Computed values

Compound; Space group; System; Method; Remark; Result
monoclinic Sc17CO6N10; #12; -; r²SCAN, for the best-conducting or the mean polarisation; -; lowest plasmon energy for the most conductive or the average polarisation 1.93 eV
Y2BiTe4; Imma; -; r²SCAN+rVV10, for the best-conducting or the mean polarisation; -; lowest plasmon energy for the most conductive or the average polarisation 1.63 eV
tetragonal Ba6SrBi3F8; #123; wavelength: 633, thickness: 10; PBEsol, for the best-conducting or the mean polarisation; -; "lowest plasmon energy for the most conductive or the average polarisation 1.97 eV; threshold energy for interband transitions to give ε″ = 1 (most conductive or averaged polarisation) 3.09 eV"
cubic LiMgIrSn; #216; -; r²SCAN+rVV10, for the best-conducting or the mean polarisation; -; lowest plasmon energy for the most conductive or the average polarisation 3.31 eV
tetragonal AgZnSe2; #115; -; r²SCAN, for the best-conducting or the mean polarisation; -; lowest plasmon energy for the most conductive or the average polarisation 1.97 eV
orthorhombic Cu2In5O4Cl4; #59; -; r²SCAN, for the best-conducting or the mean polarisation; -; lowest plasmon energy for the most conductive or the average polarisation 2.20 eV
orthorhombic Sr7LaPt2; #65; -; r²SCAN, for the best-conducting or the mean polarisation; above a zero of ε1 at 3.69 eV that is too damped to count; lowest plasmon energy for the most conductive or the average polarisation 7.49 eV
AlB2-type YSi2; -; -; r²SCAN, for the best-conducting or the mean polarisation; -; lowest plasmon energy for the most conductive or the average polarisation 15.87 eV
tetragonal CoGa2; #123; -; r²SCAN, for the best-conducting or the mean polarisation; above a zero of ε1 at 1.79 eV that is too damped to count; lowest plasmon energy for the most conductive or the average polarisation 15.13 eV
trigonal In3Se4; #164; -; r²SCAN+rVV10, for the best-conducting or the mean polarisation; above a zero of ε1 at 1.06 eV that is too damped to count; lowest plasmon energy for the most conductive or the average polarisation 14.35 eV
CaIrO3; Pnma; -; r²SCAN, for the best-conducting or the mean polarisation; -; lowest plasmon energy for the most conductive or the average polarisation 1.33 eV
trigonal AlHf4N5; #156; -; r²SCAN, for the best-conducting or the mean polarisation; -; lowest plasmon energy for the most conductive or the average polarisation 3.12 eV